DFT results

DFT (PBEsol) gives a Re dopant on a Hf site (Re_{Hf}) in 1T-hafnium disulfide (space group P-3m1, #164) (substituted fraction x = 1/9) a net spin magnetic moment per cell of 3 Bohr magnetons and a maximum site-projected spin moment of 2.120 Bohr magnetons.